Simulation summary

We ran r²SCAN molecular dynamics on one impact of a neutral 5 eV H atom on p(2×2) buckled-dimer model of the bare Si₀.₅Ge₀.₅(100) surface (normal incidence, aim offset 0.1 Å from the highest Si atom, miss distances 0.10 Å from Si at 0.9 Å depth and 1.97 Å from Ge at 3.1 Å depth, slab 0 K, depth below the host's highest atom, negative above) (remark: one trajectory, not a mean) and found that its distance of the incident particle from the nearest target atom 0.3 fs into the simulation is 3.03 Å, its distance of the incident particle from the nearest target atom 2.3 fs into the simulation is 2.40 Å, its distance of the incident particle from the nearest target atom 4.2 fs into the simulation is 1.77 Å, its distance of the incident particle from the nearest target atom 6 fs into the simulation is 1.14 Å, its distance of the incident particle from the nearest target atom 6.9 fs into the simulation is 0.95 Å and its distance of the incident particle from the nearest target atom 9.1 fs into the simulation is 1.45 Å.
When an O atom (bonded to 1 In and 2 Ga; 3.57 Å from the defect) at interstitial H (charge +1; as a hydroxyl; nearest metals Ga at 2.4 Å, In at 2.7 Å, Ga at 3.0 Å, Zn at 3.1 Å and Ga at 3.4 Å) in amorphous phase of In-Ga-Zn-O with 1:4:1 cation stoichiometry is calculated with r²SCAN (remark: not checked against measurements; a learned potential made the glass; without the cell's charged background, about 0.2 eV higher per unit of positive charge; with the core hole its sign may differ), the initial-state oxygen 1s core-electron binding energy minus its mean value in the film without defects is -0.24 eV and the O 1s binding energy shift in the initial-state approximation, relative to the same atom without the defect is 0.05 eV.
When the band of the antisymmetric Hf-Cl stretch of Cl bonded to Hf (mixed with the symmetric Hf-N stretch of NH2 bonded to Hf and Si; one mode per cell) at the reacting site after the step N-H* + HfCl4 → N-HfCl3* + HCl on α-cristobalite SiO₂(101) surface with 4.9 NH₂/nm² (1.6 nm² supercell) is calculated with GGA-PBEsol (remark: not checked against measurements; one of several forms of this termination; the product may have lower forms; less sure, as it couples to atoms that were held), the infrared intensity I⊥ (per cell, field perpendicular to the surface plane) is 4.3 km/mol.
We ran HSE06 on r²SCAN geometries on an O atom (bonded to 1 In and 2 Ga; 3.72 Å from the defect) at an O vacancy holding one H (charge +1; as H on metal; the missing O was bonded to 4 In; nearest metals In at 2.0 Å, In at 2.2 Å, In at 2.4 Å, In at 2.6 Å and In at 3.3 Å) in amorphous ternary oxide containing indium and gallium in a mole ratio of 3 to 1 (remark: such values missed their lab check; a learned potential made the glass) and found that its NQCC C_Q for ¹⁷O is 2.77 MHz.